First-principles data

At the vdW-DF2 level, the (11-20) face of ordered In0.5Ga0.5Sb0.5As0.5 (R3m) (slab thickness = 8.6 Å) shows an ionization potential of 4.80 eV. According to DFT-PBE, the (11-20) face of ordered ZnS0.5Se0.5 (R3m) (slab thickness = 5.8 Å) has an ionization potential of 5.78 eV.